Relaxed structures from a DFT study of F at the Σ5 (210)[001] symmetric tilt grain boundary in bcc W

They can include metastable forms and reference structures, such as a clean host or a free molecule. Learned potentials proposed many of the starting structures, and made any amorphous part.

A periodic cell (1 F and 145 W atoms), relaxed in r2SCAN with the first 21 atoms held:
146
Lattice="12.676 0 0 0 7.0861 0 0 0 26.4684" pbc="T T T"
W 3.169 1.642 0
W 10.769 1.749 0.143
W 0.669 1.755 0.319
W 5.544 4.136 1.034
W 2.366 4.169 1.057
W 8.754 4.179 1.052
W 11.907 4.211 1.064
W 7.132 6.47 1.429
W 4.016 6.428 1.463
W 10.299 6.393 1.517
W 0.834 6.362 1.565
W 5.504 6.362 24.903
W 2.322 6.428 25.006
W 8.715 6.393 24.951
W 11.882 6.47 25.039
W 0.794 4.136 25.435
W 3.972 4.169 25.412
W 7.107 4.211 25.404
W 10.26 4.179 25.416
W 5.669 1.755 26.15
W 8.245 1.749 26.325
W 5.541 1.442 2.303
W 8.765 1.416 2.394
W 2.368 1.393 2.49
W 11.886 1.381 2.524
W 0.78 3.529 3.141
W 3.946 3.544 3.112
W 7.134 3.549 3.099
W 10.315 3.543 3.122
W 5.534 5.7 3.719
W 8.698 5.694 3.746
W 2.366 5.678 3.775
W 11.872 5.677 3.785
W 0.777 0.691 4.535
W 3.953 0.696 4.496
W 7.107 0.705 4.467
W 10.273 0.697 4.513
W 2.352 2.833 5.247
W 5.519 2.837 5.203
W 8.687 2.838 5.212
W 11.858 2.837 5.259
W 0.761 4.963 5.92
W 3.931 4.963 5.9
W 7.092 4.971 5.887
W 10.261 4.967 5.901
W 8.663 0.002 6.609
W 2.345 7.075 6.65
W 5.501 7.085 6.608
W 11.84 7.08 6.643
W 3.916 2.11 7.348
W 7.078 2.118 7.33
W 10.246 2.116 7.348
W 0.743 2.107 7.36
W 2.319 4.237 8.04
W 5.485 4.249 8.013
W 8.65 4.248 8.005
W 11.821 4.245 8.037
W 7.06 6.387 8.739
W 10.232 6.384 8.744
W 0.731 6.373 8.771
W 3.9 6.368 8.777
W 2.31 1.38 9.522
W 5.476 1.394 9.478
W 8.646 1.404 9.467
W 11.816 1.387 9.497
W 0.702 3.522 10.135
W 3.885 3.538 10.128
W 10.212 3.542 10.126
W 7.054 3.562 10.113
W 5.427 5.657 10.826
W 8.61 5.692 10.783
W 2.168 5.648 10.887
W 11.74 5.678 10.851
W 3.891 0.715 11.71
W 7.09 0.716 11.674
W 10.261 0.686 11.746
W 0.732 0.65 11.792
W 5.51 2.825 12.173
W 2.358 2.948 12.196
W 8.667 2.875 12.178
W 11.819 2.917 12.186
F 4.484 6.005 12.819
W 7.052 5.247 12.941
W 9.728 5.34 13.143
W 12.452 5.334 13.326
W 2.499 5.248 13.529
W 0.846 2.885 14.296
W 4.005 2.865 14.302
W 7.152 2.942 14.271
W 10.364 2.922 14.293
W 8.78 0.653 14.669
W 11.923 0.694 14.739
W 2.434 0.734 14.804
W 5.651 0.701 14.779
W 7.268 5.67 15.535
W 10.435 5.688 15.621
W 0.897 5.706 15.669
W 4.082 5.707 15.657
W 8.797 3.54 16.333
W 5.607 3.562 16.333
W 11.967 3.556 16.349
W 2.445 3.572 16.354
W 7.191 1.389 16.942
W 0.853 1.414 17.003
W 4.021 1.421 16.996
W 10.361 1.401 16.98
W 2.442 6.397 17.722
W 5.606 6.385 17.7
W 8.775 6.386 17.693
W 11.945 6.392 17.732
W 4.016 4.26 18.449
W 7.192 4.252 18.415
W 10.359 4.257 18.446
W 0.848 4.26 18.466
W 2.417 2.123 19.135
W 5.591 2.122 19.11
W 8.766 2.121 19.113
W 11.928 2.127 19.13
W 3.998 0.003 19.837
W 7.177 0.001 19.812
W 10.346 0.007 19.845
W 0.825 0.01 19.871
W 2.404 4.976 20.574
W 5.579 4.973 20.551
W 8.751 4.974 20.557
W 11.915 4.973 20.583
W 3.984 2.841 21.227
W 7.158 2.845 21.205
W 10.322 2.844 21.247
W 0.811 2.846 21.271
W 5.563 0.698 21.933
W 2.38 0.705 21.979
W 8.739 0.702 21.951
W 11.901 0.71 21.998
W 3.972 5.685 22.697
W 7.146 5.682 22.681
W 10.314 5.698 22.72
W 0.801 5.706 22.753
W 5.56 3.534 23.328
W 8.7 3.547 23.34
W 2.391 3.551 23.358
W 11.877 3.552 23.369
W 7.129 1.386 23.942
W 3.973 1.399 23.98
W 10.247 1.417 24.072
W 0.794 1.445 24.168

A periodic cell (1 F and 145 W atoms), relaxed in r2SCAN with the first 21 atoms held:
146
Lattice="12.676 0 0 0 7.0861 0 0 0 26.4684" pbc="T T T"
W 3.169 1.642 0
W 10.769 1.749 0.143
W 0.669 1.755 0.319
W 5.544 4.136 1.034
W 2.366 4.169 1.057
W 8.754 4.179 1.052
W 11.907 4.211 1.064
W 7.132 6.47 1.429
W 4.016 6.428 1.463
W 10.299 6.393 1.517
W 0.834 6.362 1.565
W 5.504 6.362 24.903
W 2.322 6.428 25.006
W 8.715 6.393 24.951
W 11.882 6.47 25.039
W 0.794 4.136 25.435
W 3.972 4.169 25.412
W 7.107 4.211 25.404
W 10.26 4.179 25.416
W 5.669 1.755 26.15
W 8.245 1.749 26.325
W 5.583 1.454 2.299
W 8.807 1.426 2.4
W 2.403 1.407 2.488
W 11.921 1.393 2.528
W 0.823 3.544 3.143
W 3.991 3.56 3.112
W 7.182 3.566 3.104
W 10.359 3.558 3.128
W 5.604 5.719 3.712
W 2.431 5.699 3.769
W 8.767 5.711 3.751
W 11.935 5.694 3.788
W 0.847 0.714 4.536
W 4.029 0.72 4.491
W 7.186 0.727 4.468
W 10.348 0.719 4.522
W 2.44 2.861 5.242
W 5.609 2.864 5.197
W 8.778 2.862 5.223
W 11.945 2.865 5.267
W 0.86 4.994 5.923
W 4.034 4.994 5.891
W 7.199 4.998 5.889
W 10.366 4.995 5.913
W 2.46 0.028 6.633
W 5.626 0.032 6.595
W 8.788 0.03 6.626
W 11.956 0.024 6.657
W 4.045 2.151 7.34
W 7.21 2.151 7.332
W 0.873 2.147 7.364
W 10.375 2.152 7.362
W 2.471 4.287 8.024
W 5.639 4.288 8.002
W 8.804 4.287 8.022
W 11.974 4.285 8.061
W 4.058 6.421 8.738
W 7.229 6.426 8.748
W 0.878 6.417 8.778
W 10.386 6.415 8.777
W 2.469 1.437 9.481
W 5.64 1.448 9.463
W 11.97 1.422 9.515
W 8.807 1.457 9.483
W 0.913 3.582 10.14
W 4.072 3.592 10.122
W 7.223 3.605 10.118
W 10.397 3.604 10.156
W 2.531 5.727 10.832
W 5.665 5.742 10.796
W 8.846 5.738 10.828
W 12.06 5.721 10.948
W 4.042 0.728 11.715
W 10.425 0.729 11.701
W 7.221 0.767 11.67
W 0.906 0.708 11.759
W 2.476 2.926 12.178
W 5.614 2.913 12.178
W 8.776 2.929 12.18
W 11.981 2.91 12.178
W 7.186 5.282 12.933
W 4.394 5.346 13.096
W 1.588 5.328 13.235
W 11.521 5.123 13.464
F 9.344 5.963 13.667
W 10.246 2.762 14.311
W 0.733 2.861 14.299
W 3.905 2.921 14.288
W 7.124 2.941 14.276
W 5.471 0.619 14.652
W 2.34 0.652 14.697
W 8.612 0.683 14.757
W 11.855 0.686 14.777
W 3.775 5.646 15.595
W 6.901 5.62 15.57
W 0.626 5.655 15.63
W 10.14 5.615 15.682
W 2.264 3.512 16.347
W 5.437 3.495 16.342
W 8.62 3.502 16.352
W 11.777 3.523 16.356
W 7.031 1.351 16.942
W 0.698 1.365 16.989
W 3.861 1.357 16.962
W 10.209 1.355 16.994
W 5.449 6.349 17.692
W 8.621 6.343 17.695
W 2.278 6.356 17.717
W 11.792 6.356 17.724
W 3.862 4.222 18.433
W 7.035 4.214 18.427
W 0.698 4.223 18.457
W 10.21 4.221 18.461
W 2.29 2.093 19.124
W 5.458 2.085 19.111
W 8.635 2.085 19.119
W 11.803 2.091 19.136
W 3.875 7.06 19.826
W 7.053 7.056 19.813
W 10.227 7.061 19.848
W 0.714 7.067 19.867
W 5.472 4.946 20.549
W 2.303 4.947 20.573
W 8.647 4.947 20.559
W 11.817 4.95 20.579
W 3.894 2.818 21.222
W 7.064 2.818 21.207
W 0.727 2.823 21.27
W 10.235 2.817 21.25
W 5.486 0.676 21.934
W 2.307 0.684 21.976
W 8.663 0.68 21.952
W 11.828 0.69 21.999
W 3.906 5.669 22.694
W 7.077 5.662 22.678
W 10.248 5.679 22.716
W 0.735 5.691 22.752
W 5.515 3.52 23.328
W 8.656 3.533 23.345
W 2.347 3.535 23.36
W 11.833 3.54 23.37
W 7.093 1.372 23.943
W 3.935 1.388 23.981
W 10.211 1.405 24.069
W 0.757 1.438 24.169

A periodic cell (1 F and 146 W atoms), relaxed in r2SCAN with the first 21 atoms held:
147
Lattice="12.676 0 0 0 7.0861 0 0 0 26.4684" pbc="T T T"
W 3.169 1.642 0
W 10.769 1.749 0.143
W 0.669 1.755 0.319
W 5.544 4.136 1.034
W 2.366 4.169 1.057
W 8.754 4.179 1.052
W 11.907 4.211 1.064
W 7.132 6.47 1.429
W 4.016 6.428 1.463
W 10.299 6.393 1.517
W 0.834 6.362 1.565
W 5.504 6.362 24.903
W 2.322 6.428 25.006
W 8.715 6.393 24.951
W 11.882 6.47 25.039
W 0.794 4.136 25.435
W 3.972 4.169 25.412
W 7.107 4.211 25.404
W 10.26 4.179 25.416
W 5.669 1.755 26.15
W 8.245 1.749 26.325
W 5.557 1.448 2.295
W 8.786 1.421 2.386
W 2.384 1.401 2.483
W 11.904 1.388 2.519
W 0.802 3.538 3.136
W 3.963 3.554 3.106
W 7.153 3.556 3.088
W 10.337 3.551 3.114
W 5.562 5.711 3.7
W 8.729 5.704 3.729
W 2.395 5.69 3.767
W 11.904 5.688 3.774
W 7.139 0.717 4.448
W 0.812 0.707 4.529
W 3.983 0.712 4.484
W 10.309 0.708 4.499
W 2.392 2.85 5.24
W 5.556 2.854 5.182
W 8.729 2.852 5.188
W 11.901 2.854 5.246
W 0.809 4.984 5.911
W 3.974 4.983 5.885
W 7.137 4.986 5.858
W 10.312 4.984 5.882
W 2.394 0.01 6.64
W 5.552 0.02 6.573
W 8.718 0.02 6.578
W 11.899 0.013 6.625
W 3.97 2.137 7.332
W 7.136 2.139 7.297
W 10.305 2.138 7.317
W 0.805 2.138 7.351
W 2.387 4.269 8.037
W 5.555 4.273 7.978
W 8.718 4.268 7.956
W 11.889 4.274 8.02
W 3.956 6.4 8.747
W 7.13 6.409 8.687
W 10.307 6.408 8.71
W 0.809 6.401 8.776
W 5.557 1.427 9.424
W 8.714 1.433 9.425
W 2.382 1.406 9.505
W 11.878 1.422 9.455
W 0.784 3.578 10.127
W 3.982 3.576 10.11
W 7.146 3.576 10.079
W 10.274 3.568 10.095
W 8.718 5.721 10.694
W 5.581 5.709 10.773
W 2.398 5.646 10.908
W 11.828 5.698 10.852
W 0.582 0.74 11.682
W 4.133 0.722 11.653
W 7.158 0.734 11.655
W 10.272 0.714 11.709
W 2.391 2.929 12.135
W 5.594 2.888 12.143
W 8.702 2.918 12.173
W 11.819 2.913 12.158
F 2.318 6.969 12.77
W 7.3 5.356 12.931
W 9.862 5.401 13.081
W 4.84 5.292 13.28
W 12.346 5.298 13.396
W 2.292 4.988 13.713
W 0.792 2.808 14.303
W 3.93 2.8 14.297
W 7.109 2.945 14.273
W 10.315 2.935 14.288
W 5.567 0.622 14.686
W 8.691 0.61 14.673
W 11.841 0.663 14.748
W 2.368 0.708 14.993
W 7.112 5.633 15.55
W 10.335 5.658 15.643
W 3.943 5.67 15.734
W 0.778 5.688 15.771
W 5.518 3.518 16.339
W 8.712 3.524 16.336
W 2.359 3.525 16.402
W 11.895 3.523 16.367
W 7.122 1.371 16.948
W 0.779 1.389 17.049
W 3.946 1.38 17.031
W 10.289 1.382 16.983
W 5.549 6.368 17.729
W 8.706 6.367 17.704
W 2.363 6.36 17.804
W 11.862 6.371 17.766
W 7.124 4.234 18.428
W 0.775 4.229 18.508
W 3.951 4.228 18.48
W 10.287 4.236 18.462
W 5.544 2.105 19.129
W 8.705 2.107 19.116
W 2.36 2.102 19.174
W 11.86 2.108 19.158
W 7.128 7.07 19.824
W 0.766 7.077 19.904
W 3.949 7.071 19.868
W 10.284 7.075 19.86
W 2.358 4.954 20.607
W 5.537 4.958 20.567
W 8.703 4.958 20.568
W 11.864 4.959 20.604
W 3.948 2.827 21.25
W 7.119 2.83 21.214
W 0.768 2.83 21.297
W 10.279 2.829 21.26
W 5.533 0.686 21.948
W 2.346 0.691 22
W 8.705 0.692 21.958
W 11.863 0.698 22.017
W 3.945 5.675 22.713
W 7.117 5.67 22.687
W 10.28 5.687 22.727
W 0.768 5.697 22.771
W 5.542 3.525 23.338
W 8.679 3.538 23.349
W 2.372 3.538 23.374
W 11.855 3.544 23.38
W 7.113 1.376 23.95
W 3.957 1.392 23.989
W 10.228 1.411 24.077
W 0.776 1.44 24.176

A periodic cell (1 F and 146 W atoms), relaxed in r2SCAN with the first 21 atoms held:
147
Lattice="12.676 0 0 0 7.0861 0 0 0 26.4684" pbc="T T T"
W 3.169 1.642 0
W 10.769 1.749 0.143
W 0.669 1.755 0.319
W 5.544 4.136 1.034
W 2.366 4.169 1.057
W 8.754 4.179 1.052
W 11.907 4.211 1.064
W 7.132 6.47 1.429
W 4.016 6.428 1.463
W 10.299 6.393 1.517
W 0.834 6.362 1.565
W 5.504 6.362 24.903
W 2.322 6.428 25.006
W 8.715 6.393 24.951
W 11.882 6.47 25.039
W 0.794 4.136 25.435
W 3.972 4.169 25.412
W 7.107 4.211 25.404
W 10.26 4.179 25.416
W 5.669 1.755 26.15
W 8.245 1.749 26.325
W 5.567 1.447 2.291
W 8.795 1.42 2.39
W 2.388 1.399 2.48
W 11.91 1.384 2.518
W 0.806 3.536 3.133
W 10.345 3.55 3.116
W 3.972 3.55 3.096
W 7.165 3.555 3.086
W 5.578 5.71 3.694
W 8.746 5.702 3.732
W 2.404 5.689 3.757
W 11.912 5.684 3.778
W 7.16 0.716 4.445
W 0.82 0.704 4.522
W 3.999 0.709 4.471
W 10.324 0.708 4.505
W 2.403 2.848 5.226
W 8.75 2.85 5.197
W 5.58 2.852 5.169
W 11.913 2.849 5.253
W 0.822 4.981 5.904
W 3.994 4.976 5.861
W 7.164 4.984 5.855
W 10.332 4.981 5.892
W 2.407 0.01 6.615
W 5.581 0.019 6.559
W 8.748 0.018 6.589
W 11.917 0.008 6.641
W 0.815 2.134 7.342
W 3.994 2.136 7.301
W 7.169 2.139 7.296
W 10.331 2.134 7.338
W 2.41 4.265 8.008
W 5.583 4.27 7.952
W 8.752 4.269 7.976
W 11.915 4.263 8.037
W 3.993 6.394 8.675
W 7.167 6.409 8.683
W 10.343 6.403 8.738
W 0.825 6.394 8.762
W 5.582 1.434 9.398
W 8.749 1.425 9.449
W 2.413 1.414 9.452
W 11.922 1.401 9.509
W 0.83 3.56 10.131
W 4.013 3.576 10.075
W 7.159 3.58 10.078
W 10.317 3.557 10.118
W 5.592 5.74 10.707
W 8.747 5.71 10.735
W 2.476 5.699 10.852
W 11.901 5.663 10.921
W 3.983 0.708 11.459
W 7.183 0.734 11.658
W 0.801 0.623 11.793
W 10.363 0.686 11.755
W 2.404 2.945 12.132
W 5.602 2.908 12.109
W 8.719 2.942 12.171
W 11.881 2.959 12.192
W 7.057 5.356 12.915
W 4.496 5.15 13.119
W 9.56 5.491 13.22
W 1.962 5.313 13.408
W 12.061 5.349 13.538
F 3.931 0.857 13.628
W 0.761 2.867 14.304
W 3.895 2.909 14.339
W 7.114 2.935 14.253
W 10.305 2.94 14.283
W 8.672 0.638 14.691
W 5.73 0.56 14.783
W 11.792 0.709 14.785
W 2.159 0.631 14.914
W 7.145 5.597 15.556
W 3.849 5.637 15.679
W 10.282 5.668 15.728
W 0.729 5.679 15.792
W 5.502 3.512 16.331
W 2.319 3.524 16.373
W 8.7 3.507 16.351
W 11.858 3.534 16.386
W 3.92 1.367 16.997
W 7.102 1.36 16.965
W 10.264 1.393 17.017
W 0.74 1.394 17.069
W 5.511 6.351 17.715
W 8.679 6.362 17.736
W 2.337 6.362 17.787
W 11.84 6.376 17.793
W 7.1 4.227 18.432
W 0.751 4.234 18.523
W 3.924 4.23 18.464
W 10.265 4.234 18.492
W 5.515 2.1 19.121
W 8.685 2.107 19.137
W 2.341 2.103 19.157
W 11.845 2.111 19.175
W 7.101 7.067 19.827
W 0.755 7.079 19.912
W 3.93 7.068 19.851
W 10.265 7.079 19.884
W 2.345 4.955 20.604
W 5.515 4.953 20.563
W 8.683 4.957 20.58
W 11.851 4.961 20.616
W 3.933 2.824 21.241
W 7.099 2.828 21.217
W 0.76 2.83 21.302
W 10.264 2.829 21.274
W 5.518 0.684 21.944
W 2.338 0.691 21.997
W 8.689 0.69 21.966
W 11.854 0.698 22.023
W 3.936 5.675 22.708
W 7.102 5.669 22.689
W 10.269 5.686 22.737
W 0.762 5.696 22.774
W 5.532 3.524 23.337
W 2.367 3.539 23.374
W 8.668 3.537 23.354
W 11.849 3.543 23.385
W 3.95 1.391 23.988
W 7.104 1.375 23.952
W 10.221 1.41 24.08
W 0.772 1.44 24.177

A periodic cell (1 F and 146 W atoms), relaxed in r2SCAN with the first 21 atoms held:
147
Lattice="12.676 0 0 0 7.0861 0 0 0 26.4684" pbc="T T T"
W 3.169 1.642 0
W 10.769 1.749 0.143
W 0.669 1.755 0.319
W 5.544 4.136 1.034
W 2.366 4.169 1.057
W 8.754 4.179 1.052
W 11.907 4.211 1.064
W 7.132 6.47 1.429
W 4.016 6.428 1.463
W 10.299 6.393 1.517
W 0.834 6.362 1.565
W 5.504 6.362 24.903
W 2.322 6.428 25.006
W 8.715 6.393 24.951
W 11.882 6.47 25.039
W 0.794 4.136 25.435
W 3.972 4.169 25.412
W 7.107 4.211 25.404
W 10.26 4.179 25.416
W 5.669 1.755 26.15
W 8.245 1.749 26.325
W 5.563 1.441 2.293
W 8.79 1.413 2.389
W 2.388 1.394 2.481
W 11.908 1.378 2.516
W 0.805 3.528 3.131
W 3.971 3.543 3.099
W 7.161 3.546 3.084
W 10.341 3.542 3.113
W 5.574 5.699 3.699
W 8.741 5.691 3.732
W 2.401 5.678 3.759
W 11.91 5.674 3.775
W 7.154 0.702 4.447
W 0.818 0.691 4.521
W 3.995 0.696 4.474
W 10.32 0.695 4.499
W 2.402 2.831 5.228
W 5.571 2.834 5.175
W 8.742 2.834 5.194
W 11.91 2.835 5.248
W 0.818 4.963 5.902
W 3.987 4.96 5.87
W 7.155 4.965 5.854
W 10.325 4.966 5.886
W 2.401 7.077 6.616
W 5.571 7.083 6.569
W 8.742 7.085 6.583
W 11.911 7.077 6.632
W 0.811 2.112 7.339
W 3.984 2.111 7.316
W 7.157 2.116 7.299
W 10.329 2.117 7.323
W 2.4 4.237 8.008
W 5.572 4.239 7.958
W 8.744 4.242 7.972
W 11.911 4.238 8.028
W 3.979 6.37 8.697
W 7.16 6.377 8.669
W 10.345 6.378 8.724
W 0.809 6.368 8.752
W 5.572 1.39 9.431
W 8.756 1.399 9.425
W 2.389 1.381 9.466
W 11.913 1.381 9.506
W 0.816 3.519 10.128
W 4 3.527 10.104
W 7.143 3.545 10.089
W 10.315 3.525 10.116
W 5.574 5.7 10.688
W 8.756 5.668 10.713
W 2.422 5.639 10.817
W 11.897 5.63 10.915
W 7.362 0.669 11.544
W 3.783 0.64 11.606
W 0.774 0.601 11.811
W 10.38 0.659 11.784
W 5.566 2.955 12.121
W 2.407 2.911 12.193
W 8.708 2.921 12.185
W 11.882 2.961 12.206
F 5.583 0.946 12.791
W 7.037 5.301 12.881
W 4.458 5.274 13.104
W 9.533 5.479 13.217
W 1.934 5.379 13.386
W 12.025 5.355 13.533
W 0.766 2.897 14.306
W 3.892 2.936 14.347
W 10.306 2.941 14.296
W 7.13 2.986 14.333
W 8.663 0.672 14.715
W 2.361 0.707 14.767
W 11.838 0.741 14.785
W 5.519 0.64 14.94
W 7.099 5.659 15.537
W 3.881 5.693 15.662
W 10.288 5.703 15.717
W 0.762 5.718 15.763
W 2.326 3.559 16.377
W 5.506 3.564 16.37
W 8.703 3.558 16.355
W 11.867 3.569 16.379
W 0.761 1.42 17.033
W 3.929 1.406 17.029
W 7.097 1.395 16.986
W 10.271 1.415 17.009
W 8.681 6.394 17.731
W 2.345 6.397 17.768
W 5.518 6.38 17.753
W 11.854 6.402 17.772
W 7.105 4.257 18.442
W 0.758 4.258 18.509
W 3.925 4.259 18.472
W 10.275 4.26 18.482
W 5.517 2.127 19.139
W 8.693 2.13 19.135
W 2.341 2.128 19.157
W 11.854 2.128 19.159
W 7.107 0.001 19.835
W 0.76 0.012 19.901
W 3.928 0.004 19.863
W 10.273 0.011 19.874
W 2.345 4.975 20.601
W 5.518 4.969 20.577
W 8.69 4.976 20.58
W 11.856 4.977 20.606
W 3.931 2.842 21.247
W 7.106 2.844 21.222
W 0.761 2.845 21.294
W 10.27 2.844 21.267
W 5.52 0.698 21.948
W 2.338 0.705 21.998
W 8.695 0.703 21.968
W 11.857 0.711 22.016
W 3.935 5.686 22.713
W 7.105 5.681 22.692
W 10.274 5.697 22.734
W 0.762 5.707 22.771
W 5.535 3.531 23.34
W 2.366 3.549 23.371
W 8.673 3.546 23.352
W 11.85 3.551 23.381
W 3.95 1.398 23.99
W 7.108 1.381 23.953
W 10.222 1.416 24.077
W 0.772 1.446 24.177

A periodic cell (1 F and 145 W atoms), relaxed in r2SCAN with the first 21 atoms held:
146
Lattice="12.676 0 0 0 7.0861 0 0 0 26.4684" pbc="T T T"
W 3.169 1.642 0
W 10.769 1.749 0.143
W 0.669 1.755 0.319
W 5.544 4.136 1.034
W 2.366 4.169 1.057
W 8.754 4.179 1.052
W 11.907 4.211 1.064
W 7.132 6.47 1.429
W 4.016 6.428 1.463
W 10.299 6.393 1.517
W 0.834 6.362 1.565
W 5.504 6.362 24.903
W 2.322 6.428 25.006
W 8.715 6.393 24.951
W 11.882 6.47 25.039
W 0.794 4.136 25.435
W 3.972 4.169 25.412
W 7.107 4.211 25.404
W 10.26 4.179 25.416
W 5.669 1.755 26.15
W 8.245 1.749 26.325
W 5.564 1.444 2.304
W 8.787 1.415 2.396
W 2.386 1.394 2.487
W 11.905 1.383 2.529
W 0.803 3.532 3.142
W 3.969 3.547 3.11
W 10.336 3.545 3.126
W 7.159 3.55 3.099
W 5.571 5.701 3.711
W 2.401 5.683 3.779
W 8.734 5.697 3.755
W 11.903 5.678 3.786
W 0.813 0.694 4.536
W 3.996 0.7 4.493
W 7.146 0.706 4.47
W 10.311 0.698 4.517
W 2.399 2.831 5.241
W 5.567 2.846 5.205
W 8.732 2.835 5.215
W 11.902 2.842 5.265
W 0.815 4.968 5.92
W 3.986 4.969 5.894
W 7.145 4.97 5.884
W 10.312 4.969 5.908
W 5.567 0.001 6.605
W 8.719 0.001 6.633
W 11.899 7.082 6.646
W 2.41 7.082 6.651
W 3.982 2.123 7.337
W 7.145 2.125 7.328
W 0.815 2.118 7.361
W 10.307 2.119 7.351
W 2.404 4.249 8.023
W 8.722 4.249 8.008
W 11.899 4.246 8.044
W 5.563 4.273 8.032
W 10.329 6.385 8.749
W 0.792 6.385 8.758
W 3.999 6.39 8.77
W 7.124 6.39 8.756
W 5.562 1.416 9.444
W 2.402 1.4 9.499
W 8.717 1.401 9.488
W 11.896 1.375 9.525
W 0.806 3.529 10.127
W 10.309 3.527 10.121
W 4.002 3.578 10.12
W 7.115 3.577 10.112
W 8.752 5.663 10.742
W 2.367 5.661 10.762
W 11.896 5.633 10.952
F 5.556 6.317 11.576
W 3.8 0.692 11.712
W 7.311 0.696 11.698
W 0.743 0.638 11.812
W 10.365 0.64 11.803
W 5.552 2.768 12.143
W 2.416 2.91 12.169
W 8.69 2.916 12.164
W 11.889 2.964 12.203
W 6.891 5.193 12.836
W 4.231 5.213 12.899
W 1.764 5.41 13.296
W 9.343 5.435 13.278
W 11.886 5.337 13.562
W 0.773 2.898 14.29
W 3.933 2.934 14.268
W 7.148 2.936 14.262
W 10.309 2.904 14.285
W 5.537 0.627 14.655
W 2.378 0.694 14.726
W 8.692 0.692 14.716
W 11.873 0.734 14.784
W 3.917 5.663 15.507
W 7.132 5.659 15.471
W 0.776 5.704 15.733
W 10.288 5.701 15.728
W 2.347 3.546 16.339
W 5.532 3.542 16.308
W 8.718 3.546 16.331
W 11.872 3.565 16.369
W 3.944 1.387 16.95
W 7.112 1.385 16.937
W 0.777 1.414 17.008
W 10.286 1.413 17
W 2.373 6.389 17.716
W 5.529 6.377 17.66
W 8.685 6.39 17.703
W 11.87 6.398 17.76
W 3.944 4.257 18.411
W 7.113 4.256 18.399
W 0.777 4.254 18.481
W 10.283 4.256 18.471
W 2.361 2.122 19.121
W 5.527 2.117 19.088
W 8.695 2.122 19.111
W 11.868 2.125 19.145
W 3.944 7.085 19.816
W 7.107 7.084 19.803
W 0.778 0.009 19.876
W 10.282 0.007 19.86
W 5.526 4.968 20.536
W 2.361 4.971 20.57
W 8.694 4.974 20.557
W 11.868 4.974 20.589
W 3.943 2.841 21.214
W 7.108 2.842 21.197
W 0.774 2.843 21.275
W 10.277 2.842 21.255
W 5.524 0.697 21.924
W 2.349 0.703 21.976
W 8.697 0.701 21.951
W 11.866 0.709 22.004
W 3.942 5.684 22.692
W 7.108 5.679 22.675
W 10.279 5.696 22.722
W 0.772 5.706 22.755
W 5.538 3.532 23.323
W 8.675 3.547 23.341
W 2.372 3.549 23.356
W 11.856 3.553 23.37
W 7.109 1.383 23.941
W 3.954 1.399 23.977
W 10.227 1.417 24.07
W 0.778 1.445 24.169
